| Crystal | Functional | Remark | Distance to the nearest Ag atom at the step's foot [Å] | Bader atomic charge at the step foot [e] | Absolute Hirshfeld spin moment at the foot of the step [Bohr magnetons] |
|---|---|---|---|---|---|
| single aluminum adatom at an A-type step, with its square microfacet, on Ag(111) | r²SCAN+rVV10 | the adatom is metastable, as it's lower once it enters or rearranges the surface | 2.60 | 0.94 | 0.00 |